Simulation summary

* Ni1 Pd2 Sc4 Zn1(11-20) surface in R-3m, no. 166, 11.5 Å film: DFT-HSE06 work function Φ 3.52 eV
* N2 O1 Zr8(010) surface in C2/m, no. 12, 11.5 Å film: HSE12s work function Φ 2.92 eV
* RhCo3Ni2Al6 in C2/m, (001) surface, 12.2 Å film: DFT-r2SCAN (remark: doubtful) work function Φ 4.84 eV
* Ag1 Cr1 Se3 Sn1(010) surface in Cmcm, no. 63, 14.4 Å film: vdW-DF2 work function Φ 4.89 eV
* C1 N3 Nb2 V2(11-20) surface in P3m1, no. 156, 5.8 Å film: DFT-PBEsol work function Φ 3.94 eV
* Au4 Pt1(101) surface in I4/m, no. 87, 10.3 Å film: AM05 work function Φ 4.97 eV
* Ag2 Mg6 Pt1(10-10) surface in P-3m1, no. 164, 12.2 Å film: DFT-HSE06 work function Φ 3.74 eV
* Fe4 Ir1, (110) thin film, about 9 Å thick ({310} on the underlying cubic axes), with Mn for the outermost Fe: DFT-r2SCAN work function Φ 3.89 eV
* Mn1 Ni3 Zn2(10-10) surface in P-3m1, no. 164, 10.4 Å film: HSE12 (remark: doubtful) work function Φ 3.94 eV
* Ga1 Pt1 V1(110) surface in I4mm, no. 107, 3.9 Å film: DFT-PBEsol work function Φ 4.69 eV
* Hf2TaIr in P4/mmm, (110) surface, 4.6 Å film: DFT-HSE06 work function Φ 4.09 eV
* Ti1 Zn4 Zr5(110) surface in P4/mmm, no. 123, 9.2 Å film: DFT-r2SCAN work function Φ 4.04 eV
* ScZrSnC in P-6m2, (11-20) surface, 8.3 Å film: DFT (LDA) work function Φ 3.61 eV
* La6 P5 S1(010) surface in C2/m, no. 12, 18.9 Å film: DFT-HSE06 work function Φ 2.85 eV
* Sn, (110) film, about 8 Å thick, with Ge for the outermost Sn: DFT-PBEsol work function Φ 4.06 eV
* Hf1 In4 Pd5(110) surface in P4/mmm, no. 123, 9.4 Å film: DFT-PBEsol work function Φ 4.44 eV
* Mo4 Ti1(10-11) surface in R-3m, no. 166, 11.0 Å film: MGGAC work function Φ 3.57 eV
* Ba1 Fe1 O5 Sr2(010) surface in Immm, no. 71, 8.8 Å film: DFT-PBEsol (remark: doubtful) work function Φ 3.46 eV
* Nb1 Pd1(110) surface in P4/mmm, no. 123, 7.9 Å film: TASK work function Φ 3.87 eV
* Hf1 Nb2 Ta2, (0001) thin film, about 10 Å thick (on the ordered crystal's own axes): rev-vdW-DF2 work function Φ 4.25 eV
* Si1 Ta1 Zr1(100) surface in P4/nmm, no. 129, 7.6 Å film: optB88-vdW work function Φ 4.25 eV
* Cr2 Fe5(001) surface in I4/mmm, no. 139, 9.6 Å film: DFT-r2SCAN work function Φ 3.87 eV
* Ag1 In1 Sr1 Zn2(100) surface in Imm2, no. 44, 8.6 Å film: BEEF-vdW work function Φ 3.60 eV
* Cu1 Ti1 Zr1(100) surface in P4/nmm, no. 129, 7.6 Å film: DFT-r2SCAN work function Φ 3.52 eV